Calculated properties

According to vdW-DF3-opt1, Ga5SiTe4 (I4/m) (remark: doubtful: it includes the strain energy of another functional's geometry) has an enthalpy of formation of -0.09 eV/atom. At the HSE06 level, ZnInBiTe (No. 160) (remark: doubtful: it includes the strain energy of another functional's geometry) shows an enthalpy of formation of -0.27 eV/atom.